Simulation summary

compound, space group, method, mean atomic volume [Å3/atom]
rhombohedral Se₃O₄, R3̄, DFT-r2SCAN, 19.2